Calculated properties

formula & symmetry & case & theory & result & experiment \\
\hline
calcium disilicide (CaSi₂) & - & slab cut parallel to the (11-20) plane, t ≈ 8 Å, outermost Ca atoms replaced with Y & DFT (PBE) & computed band gap E_g 0.00 eV & - \\
Cu2InAlSe4 & P-3m1 & neutral Al vacancy, 32-atom cell & DFT (PBE) & mean outward displacement of first-shell atoms from the defect site 0.132 angstrom; maximum host-atom displacement Δr_max 0.723 angstrom & - \\
NiMn₂O₃ & #164 & Mn_Ni⁰ center, supercell size: 48 atoms, reference: pure elements & DFT (PBE) & defect formation energy -1.19 eV & - \\
rock salt lithium chloride & - & (1 1 0) face, slab thickness = 3.6 Å & HSE06 hybrid DFT & computed band gap E_g 6.37 eV & bulk LiCl (Fm-3m): band gap 9.5 eV (approximate, exciton absorption not clearly separated, optical absorption) \\